formula	symmetry	system	theory	effective mass of electrons [mₑ]	measured
β-Si3N4	P63/m	+1.5% uniaxial strain along [0001], other dimensions held	PBE+D3	0.50	Si3N4 (amorphous): electron mass 0.5 m_e (film, approximate value)